Computed values

rSCAN predicts that Ga4B2N4AsP in Cm (remark: doubtful: it includes the strain energy of another functional's geometry) has a formation enthalpy of -0.45 eV atom⁻¹.
PBEsol gives TiGeN2O in Cc a formation enthalpy of -1.21 eV atom⁻¹.
TM predicts that Ti2CuB2 in Cmmm (remark: doubtful: it includes the strain energy of another functional's geometry) has a formation enthalpy of -0.72 eV atom⁻¹.
PET-OMat-S (machine-learned potential) predicts that MoNi5 intermetallic in P-62m has a formation enthalpy of -0.06 eV atom⁻¹.
SevenNet-0 (machine-learned potential) predicts that Ta4Al intermetallic in I4/m (remark: doubtful: it relaxed to a cell whose proportions differ from the given one's by over 8%) has a formation enthalpy of -0.10 eV atom⁻¹. In the lab, Ta4Al (phase not stated) shows a formation enthalpy of -43.5 kJ/mol (298 K, Knudsen effusion mass spectrometry).
MACE-MPA-0 (machine-learned potential) predicts that Cr2CoAl3 in P4/mmm (remark: not the ground state) has a formation enthalpy of -0.19 eV atom⁻¹.
r2SCAN gives MgAs2 (magnesium arsenide) in I4122 a formation enthalpy of -0.43 eV atom⁻¹.
r2SCAN+rVV10 predicts that CaPtMnSi2 (calcium platinum manganese silicide) in I-4m2 has a formation enthalpy of -0.79 eV atom⁻¹.